First-principles data

Crystal; Symmetry; System; Functional; Remark; Result
TiMnRuSn(110) slab; F-43m; d_slab = 8.7 Å; MVS; doubtful; total magnetic moment per atom 0.8 μB per atom
Pd3Au2In2Sn(11-20) slab; R3m; d_slab = 6.6 Å; HSE06 hybrid DFT; doubtful; density of states N(E) averaged over approximately EF ± 0.2 eV 0.417 states/eV per atom
ZrNiAuAl(10-10) slab; P-3m1; d_slab = 14.7 Å; DFT-LDA; -; density of states N(E) averaged over approximately EF ± 0.2 eV 0.639 states/eV per atom
PdTeI; P4_2/mmc; Se substituting for Te, sublattice concentration 1/8; r2SCAN meta-GGA; doubtful; density of states N(E) averaged over approximately EF ± 0.4 eV 0.427 states/eV per atom
CrS2; Pa-3; Cl substituting for S, doped with 6.25% chlorine; LAK; -; "density of states N(E) averaged over approximately EF ± 0.4 eV 0.135 states/eV per atom; electron spin polarization in an energy window around EF 51.83 %; net spin magnetisation per cell 17.09 Bohr magnetons; maximum site-projected spin moment 2.909 Bohr magnetons"
BaCa2As2O8; R-3; -; HSE06 hybrid DFT; -; "theoretical largest Eg near the Fermi energy 5.885 eV; theoretical HOMO-LUMO gap 5.885 eV"
Bi2AsS(11-20) slab; R-3m; d_slab = 8.0 Å; DFT (PBEsol); -; surface formation energy 0.4 J m-2
Y2PtNi3Si4; P-4m2; neutral antisite Pt on the Si sublattice (site 1 of 3), relative to the pure elements, supercell of 30 atoms; SG4; doubtful: it includes the strain energy of another functional's geometry; energy of formation 1.1 eV